Computed values

MgAl2Se4 on GaS
functional: r2SCAN+rVV10
binding energy: 11.96 meV/Å²
spacing: 3.551 Å
interface dipole: -0.019 eV

W (110) on a Mo-terminated CuAl2-type Mo₂B (001) substrate
functional: r2SCAN+rVV10
work of separation: 6.05 J/m²
work of adhesion (at most twice the metal's surface energy): 6.05 J/m²
contact angle: 57 degrees
spacing: 2.27 Å

AgScSe₂ (0001) with a BaAgP (0001) overlayer
functional: r2SCAN+rVV10
work of separation: 1.82 J/m²
shortest distance across: 2.40 Å
interface dipole: -1.68 eV

Ru₇B₃ (0001) on top of CuCl (111)A
functional: r2SCAN+rVV10 with HSE06 band edges
remark: this method failed a lab check: a barrier's change between two metals on one substrate
electron barrier: 1.09 eV
hole barrier: 1.28 eV

InPO₄ (010) with a NbRu (110) overlayer
functional: r2SCAN+rVV10
remark: this method failed a lab check: work of separation
work of separation: 2.26 J/m²

R-3c TeO3(01-12) on P3221 SiO2(10-10)
functional: r2SCAN+rVV10
shortest distance across: 1.63 Å

Pn-3m SiC2N4(110) on P-3m1 La2O2S(01-11)
functional: r2SCAN+rVV10 with HSE06 band edges
valence offset (film less substrate): -1.03 eV
conduction offset (film less substrate): 0.45 eV

Zr (0001) on top of CdSnAs₂ (110)
functional: r2SCAN+rVV10 with HSE06 band edges
remark: this method failed a lab check: a barrier's change between two metals on one substrate
electron barrier: -0.49 eV
hole barrier: 0.68 eV

V₂O₅ (001)/LuNbO₄ (221̄) interface
functional: r2SCAN+rVV10 with HSE06 band edges
valence offset (film less substrate): -1.68 eV
conduction offset (film less substrate): -4.05 eV

trigonal GeO₂ (101̄1) with a SrMg (110) overlayer
functional: r2SCAN+rVV10
shortest distance across: 2.00 Å

Pnma IrGe(101) on R3m InSe(0001)
functional: r2SCAN+rVV10
remark: this method failed a lab check: work of separation
work of separation: 0.38 J/m²

amorphous SiO₂/largely crystalline HfO₂ with a mixed oxide layer of 50% Dy and 50% Nb
functional: r2SCAN with HSE06's opening
remark: a learned potential made the glass; 4f levels left out
calculated slab gap: 4.315 eV

ZnGeAs₂ (110)/AlGaAs₂ (112) [zincblende (110)] interface, lattice match 2
functional: HSE06
remark: not checked against measurements
valence offset (film less substrate): 0.35 eV
conduction offset (film less substrate): -0.37 eV

monolayer PtTe2 on Cu(111)
functional: r2SCAN+rVV10
unrelaxed work of separation: 1.322 J/m²
spacing: 2.377 Å
work function of the contact: 4.761 eV
change of vacuum level on adding the sheet: -0.181 eV

Be (0001) on a Pd-terminated delafossite-type PdCoO₂ (0001) substrate
functional: r2SCAN+rVV10
spacing: 1.83 Å

MgTa₂O₆ (100) with a TeO₃ (101̄1) overlayer
functional: r2SCAN+rVV10
work of separation: 2.37 J/m²
shortest distance across: 1.89 Å
interface dipole: 1.59 eV

CuSbS₂ (100) with a HfMo₂ (100) overlayer
functional: r2SCAN+rVV10
remark: this method failed a lab check: work of separation
work of separation: 3.33 J/m²

MnO (100) with a TaB₂ (101̄2) overlayer
functional: r2SCAN+rVV10
shortest distance across: 2.05 Å
interface dipole: 0.91 eV

ThGe (100) with a TiAlN₂ (001) [rock salt (100)] overlayer
functional: r2SCAN+rVV10
work of separation: 1.85 J/m²
shortest distance across: 2.54 Å
contact potential: -2.08 eV

Ta/AlGaSb₂ (110) interface
functional: r2SCAN
interface energy: 0.81 J/m²

ZnSb (010) with a Ba₂ZnN₂ (001) overlayer
functional: r2SCAN+rVV10
work of separation: 0.57 J/m²
shortest distance across: 3.47 Å
interface dipole: -1.93 eV

In(101) on SrF2(110) (fluorite structure)
functional: r2SCAN+rVV10 with HSE06 band edges
electron barrier: 3.23 eV

K₂S₃ (110)/V₂O₅ (001) interface
functional: r2SCAN+rVV10 with HSE06 band edges
valence offset (film less substrate): 1.95 eV
conduction offset (film less substrate): 1.49 eV

CuAl/GaN (0001) interface
functional: r2SCAN with HSE06 band edges
remark: this method failed its lab check
electron barrier: 1.01 eV
hole barrier: 2.15 eV